{"compound": "Cs2MnH6", "space_group": "Fm-3m", "method": "DFT (PBE)", "average volume per atom [A^3/atom]": 21.2}
{"compound": "ScInAl2O6 (scandium indium aluminum oxide)", "space_group": "R3", "system": "Si_Al defect (site 1 of 2), x_Si = 12.5%", "method": "DFT (PBEsol)", "a-axis length [Å]": 5.112, "unit-cell edge length c [Å]": 13.13, "avg. dopant–NN distance (6 neighbors) [Å]": 1.817, "per-atom volume change ΔV/V_0 [%]": -0.659}